Q: What does r2SCAN+rVV10 give for an O atom (in C4H12HfO4; bonded to C and Hf, and to Si of the surface) of reacted Hf(OMe)4 (split into C3H9HfO3 (on O) and CH3O (on Si)) on amorphous SiO₂ surface at a coverage of 4.1 F atoms per nm² (θ = 0.69 nm⁻²) (remark: one small patch, and a learned potential made the glass; the surface is metastable, as it has a lower form; other products may be lower)?
A: The O–C bond length is 1.45 Å, the O–Hf bond length is 2.61 Å, the O(adsorbate)-Si(surface) bond distance is 1.64 Å and the vertical distance above the highest heavy atom of the adsorbate-free surface is -1.8 Å.